Simulation summary

We ran PBEsol on Br4Li2Sr (space group C2/m) and found that its bulk elastic modulus is 11 GPa.
When Te (space group Pm-3m) (at a pressure of 3 GPa) is calculated with PBEsol (remark: doubtful), the ρ(300 K) is 9.4 uOhm cm.
When Br3Cl2Cs2ISn2 (space group Amm2) is calculated with HSE06, the calculated density is 3.847 g cm⁻³, the mean nearest-neighbour (NN) spacing is 3.027 Å, the unit cell dimension a is 5.576 Å, the b-axis lattice constant is 12.21 Å, the lattice constant c is 11.92 Å and the mean nearest-neighbour distance of Cl is 2.798 Å.
We ran PBEsol on Mg4CuAl (space group I422) and found that its ΔHf is -0.04 eV/atom.
When AlTa2W (space group Fm-3m) is calculated with PET-OMAD-S (machine-learned potential), the lowest Γ-point phonon frequency excluding acoustic modes (imaginary reported as negative) is 98.82 1/cm.
We ran r²SCAN on Cd3S5Zn2 (space group R3m) and found that its ε(0) is 9.1.
We ran PBEsol on GaKO2 (space group P63/mmc) and found that its isotropic shear modulus μ (Hill approximation) is 60.96 GPa, its polycrystalline Young's modulus (Hill) is 156.1 GPa, its elastic constant C11 is 215.7 GPa, its elastic constant C12 is 99.36 GPa and its elastic constant C13 is 49.77 GPa.
When ZrMo2VSi4 (space group Pmm2) is calculated with AM05, the DOS near EF (about ±0.2 eV) is 0.618 states/eV per atom.